Crystal, Space group, Case, Functional, Remark, Result, experimental value
BAl2N3, Cc, -, HISS, -, computed band-gap energy 4.9 eV, -
RbBrF2, "R-3m, no. 166", -, hybrid DFT (HSE06), -, computed minimum direct band gap 4.698 eV; directionally averaged hole effective mass (harmonic mean) 2.906 m0; C11 19.58 GPa; C12 9.79 GPa; C13 12.13 GPa; C33 24.34 GPa, -
ScTiB4 (scandium titanium boride), "Immm, no. 71", -, SevenNet-l3i5 (machine-learned potential), -, Hill-averaged shear modulus GH 161.6 GPa; Young's modulus (Voigt–Reuss–Hill average) 389.2 GPa; ν (Hill average) 0.204; longitudinal sound velocity vl (polycrystalline) 10.32 km s⁻¹; polycrystalline transverse sound velocity 6.290 km s⁻¹; Debye temperature (elastic) 986.4 K, "Sc0.5Ti0.5B2 (alloy, P6/mmm): Debye temperature 1060 K (calorimetric)"
SiSe, "P-1, no. 2", -, mBEEF, doubtful: the gap is so narrow that the bands may be crossed or inverted, computed band-gap energy 0.1 eV, -
cubic Laves phase SrPd2, -, -, WC, -, average DOS within approximately ±0.2 eV of the Fermi level 0.487 states/eV per atom, -
Cd2Zn4S3Se3, P3m1, -, DD-RSH-CAM, -, computed minimum direct band gap 2.222 eV, -
HfMoGa, Imma, -, PET-MAD-S 1.6 (machine-learned potential), -, Hill-averaged shear modulus GH 82.49 GPa; Young's modulus (Voigt–Reuss–Hill average) 207.9 GPa; ν (Hill average) 0.260; longitudinal sound velocity vl (polycrystalline) 4.812 km s⁻¹; polycrystalline transverse sound velocity 2.741 km s⁻¹; Debye temperature (elastic) 350.4 K, -
Zr-Pd-Au compound ZrPd3Au2, "Cmmm, no. 65", (001)-plane biaxial strain: +2%, OFR2, -, average DOS within approximately ±0.2 eV of the Fermi level 0.336 states/eV per atom; total energy per atom referenced to zero strain 7.621 meV atom⁻¹; average in-plane stress (tensile positive) 3.683 GPa, -